DFT results

Calculations on the (11-20) surface of Hg2SSe (P3m1) (8.5 Å film) with PBEsol yield an electron affinity (EA) of 4.71 eV.
With rSCAN, we obtain for TaVO5 (P21/m) a calculated minimum direct energy gap of 1.993 eV.
Calculations on the (100) facet of orthorhombic TiPdSi$_2$ (Pmn2$_1$) (3.9 Å thick film) with LDA (remark: doubtful: it includes the strain energy of another functional's geometry) yield a surface energy σ of 1.58 J/m2.
With PBEsol, we obtain for a neutral native sulfur interstitial in rhombohedral sodium lutetium sulfide (R$\bar{3}$m) (vs. pure elements, 28 atoms/cell) (remark: doubtful: it includes the strain energy of another functional's geometry) a defect formation enthalpy ΔH$_f$ of 1.31 eV.
Calculations on carbon substituting for nitrogen (next to 3 Mg and 2 Sn) in hexagonal magnesium tin nitride (P$\bar{6}$m2) (sublattice concentration 1/16) with SevenNet-0 (machine-learned potential) yield a substitutional energy of 2.88 eV.
With r²SCAN, we obtain for a neutral oxygen vacancy defect (next to 3 Mg and 3 Zn) in trigonal Mg$_2$ZnO$_3$ (P$\bar{3}$m1) (24 atoms per supercell) an average displacement of first-nearest-neighbor atoms away from the defect site of -0.039 angstrom and a greatest distance moved by any host atom of 0.138 angstrom.
With PW91, we obtain for the (11-20) surface of Pb3Ge2Si (P3m1) (6.8 Å film) a workfunction of 4.07 eV.
Calculations on a sheet of trigonal ordered In$_{0.5}$Ga$_{0.5}$Se (P3m1) (number of layers: 3) with PBE+D3(BJ) (remark: doubtful) yield an ionization potential (IP) of 5.30 eV.
With SevenNet-0 (machine-learned potential), we obtain for aluminum substituting for zinc (site 2 of 5) in monoclinic zinc sulphide (Cm) (sublattice concentration 1/15) a substitutional energy of -0.33 eV.
With optB86b-vdW, we obtain for VNiSi (F-43m) (remark: doubtful: it includes the strain energy of another functional's geometry) a ΔE$_f$ of -0.31 eV per atom.
Calculations on the (110) facet of tetragonal tantalum phosphide (I4$_1$md) (4.7 Å thick film) with PBE yield a workfunction of 4.58 eV.
Calculations on a neutral gallium vacancy defect (site 1 of 4) in trigonal Ga$_2$AlN$_3$ (P3m1) (48 atoms per supercell) with WC (remark: doubtful) yield a net spin magnetization integrated over the cell of 2.992 μB.
With PBEsol, we obtain for zirconium substituting for titanium in baddeleyite-type titanium dioxide (P2$_1$/c) (sublattice concentration 1/8) (remark: doubtful) a substitutional energy of -0.96 eV.
Calculations on the (10$\bar{1}$0) facet of wurtzite lithium bromide (P6$_3$mc) (14.3 Å thick film) with PET-MAD-S 1.6+D3(BJ) (machine-learned potential) yield a surface energy σ of 0.28 J/m2.
Calculations on monoclinic NiAl$_5$ (C2/m) with PET-OMat-S (machine-learned potential) yield a volume of 14.9 A^3/atom.
With MACE-MPA-0 (machine-learned potential), we obtain for the (001) facet of γ-lithium aluminum oxide (6.3 Å thick film) a surface energy σ of 1.51 J/m2.
With PBE, we obtain for Ti4NbRu5 (P4/m) an electronic density of states near the Fermi level (within about 0.4 eV) of 0.442 states/eV per atom.
Calculations on a sheet of BaSnF4 (P4/nmm) (1 layer) with PBE+D3(BJ) yield an ionization potential (IP) of 5.57 eV.
Calculations on monoclinic Cr$_2$TiS$_4$ (C2/m) with r²SCAN (remark: doubtful: it includes the strain energy of another functional's geometry) yield a ΔE$_f$ of -1.21 eV per atom.
With MS2, we obtain for 1T-PtSe2 (P-3m1) (remark: doubtful: it includes the strain energy of another functional's geometry) a ΔE$_f$ of -0.35 eV per atom.
With PBE, we obtain for orthorhombic TaW (Cmmm) a ΔE$_f$ of -0.06 eV per atom.
With revPBE, we obtain for the (001) facet of rocksalt zirconium nitride (13.8 Å thick film) an electronic density of states near the Fermi level (within about 0.2 eV) of 0.293 states/eV per atom.
When Ga (Cmce) is measured, the work function is 4.35 eV (polycrystal, 273 K, photoemission). With PBEsol, we obtain for the (010) facet of gallium-I (19.1 Å thick film) a workfunction of 4.68 eV.
With PBEsol, we obtain for the (001) surface of FeB-type TiSi (Pnma) (5.0 Å film) an electronic density of states near the Fermi level (within about 0.2 eV) of 1.270 states/eV per atom.